DFT results

Sn4GeTe5 (C2/m), neutral Sn-on-Te antisite (site 3 of 3), 30-atom cell, from the pure elements by r²SCAN (remark: doubtful) -> energy of formation 1.1 eV
Ge3Si6C (Imm2), neutral C-on-Ge antisite (site 2 of 3), 50-atom cell, from the pure elements by r²SCAN+D3(BJ)-ATM -> energy of formation 0.5 eV
Au6Si (P4/mmm), Va_{Si}⁰ defect, 28-atom cell, Si-rich growth conditions by PBEsol (remark: doubtful) -> energy of formation 0.9 eV
Ra2MgSb2 (Ibam), Va_{Mg}⁰ defect, 30-atom supercell, referenced to the pure elements by r²SCAN -> energy of formation 2.2 eV
GaAlO3 (Cm), Va_{O}⁰ defect (site 1 of 9), 30-atom supercell, referenced to the pure elements by r²SCAN -> energy of formation 5.2 eV
ordered Ga0.125Al0.875P (P3m1), Li_{i}⁰ defect, 48-atom supercell, referenced to the pure elements by r²SCAN+D3(BJ)-ATM -> energy of formation 0.7 eV
ZrPtSe2Te2 (P3m1), Va_{Se}⁰ defect (site 3 of 4), 36-atom supercell, referenced to the pure elements by r²SCAN+rVV10 -> energy of formation 3.5 eV
Nb3Mn8Si (P3m1), Va_{Nb}⁰ defect (next to 12 Mn, 3 Nb and 1 Si), 36-atom supercell, referenced to the pure elements by PBEsol -> energy of formation 4.0 eV
Hf2CoAl3 (P63/mmc), Va_{Hf}⁰ defect, 36-atom supercell, referenced to the pure elements by MACE-MPA-0 (machine-learned potential) -> energy of formation 2.6 eV
Hf6PdIn2 (P-62m), Hf_{In}⁰ defect, 27-atom supercell, referenced to the pure elements by PET-OMat-S (machine-learned potential) -> energy of formation 0.5 eV
PtNi4 (I4/m), neutral Pt vacancy, 30-atom cell, Ni-rich by r²SCAN -> energy of formation 1.7 eV
Ru2Ni5Ge2Si2 (P3m1), neutral Ru-on-Si antisite (11-fold site), 33-atom cell, from the pure elements by PET-OMat-S (machine-learned potential) -> energy of formation 2.6 eV